Calculated properties

compound, space group, system, method, remark, top zone-centre optical mode [1/cm]
full-Heusler YPd₂Sn, -, -, PET-MAD-S 1.6 (machine-learned potential), without LO-TO splitting, 168
Sc₂HfAg, P4/mmm, -, PET-OMat-S (machine-learned potential), without LO-TO splitting, 176
SnGeSe4, C2/m, -, r2SCAN+D3(BJ), without LO-TO splitting, 273
GeN₃Cl, P2₁/m, -, r2SCAN meta-GGA, doubtful: it relaxed to a cell whose proportions differ from the given one's by over 8%; without LO-TO splitting, 2189
Mg2Cd2STe3, Cm, -, PET-OMAD-S (machine-learned potential), without LO-TO splitting, 287
stannite-type CuMn2InSe4, I-42m, "-2.25% biaxial strain in the (001) plane, other dimensions held", r2SCAN meta-GGA, without LO-TO splitting, 247
Zn₂Ga₃AlO₈, R3̄m, ε_biax = -3% in the (0001) plane, DFT (PBEsol), without LO-TO splitting, 739
yttrium dialuminide, P6/mmm, ε_biax = +1% in the (0001) plane, DFT (PBEsol), without LO-TO splitting, 350
CuAlSnSe₄, I4̄, "+2% biaxial strain parallel to (001), zero out-of-plane strain", HSE06 hybrid DFT, without LO-TO splitting, 341
ZrNbN2, Pmma, -, SevenNet-0 (machine-learned potential), without LO-TO splitting, 601
NaSbOCl₄, C2/m, -, r2SCAN+D3(BJ), without LO-TO splitting, 810
Y₂RuNi₃, R3̄m, -, HSE06 hybrid DFT, without LO-TO splitting, 259
Tl₂AgRhH₆, P3̄m1, -, PET-OMAD-S (machine-learned potential), without LO-TO splitting, 1847
YIrH₆, R3̄m, -, vdW-DF2, without LO-TO splitting, 2098
CoPt, R-3m, -, r2SCAN meta-GGA, without LO-TO splitting, 277
BaSr4O5, C2/m, -, r2SCAN meta-GGA, without LO-TO splitting, 411
CdZn₄Te₅, P3m1, -, PET-OMat-S (machine-learned potential), without LO-TO splitting, 187
Rh₅Cu, P4/mmm, external pressure of 16 GPa, DFT (PBEsol), without LO-TO splitting, 293
NaPbCl₃, Pm, -, DFT (PBEsol), without LO-TO splitting, 209
Li₅Zn₄, P3̄m1, -, MACE-MPA-0 (machine-learned potential), without LO-TO splitting, 372
Pb₂Sn₂S₃Se, Cm, -, r2SCAN meta-GGA, without LO-TO splitting, 211
LaPt₄Al₃, R3̄m, ε_biax = +0.75% in the (112̄0) plane, PET-OMat-S (machine-learned potential), without LO-TO splitting, 329
MoAl, Cmmm, -, r2SCAN meta-GGA, without LO-TO splitting, 367
Hf2RuCu, P4/mmm, -, PET-OMat-S (machine-learned potential), without LO-TO splitting, 174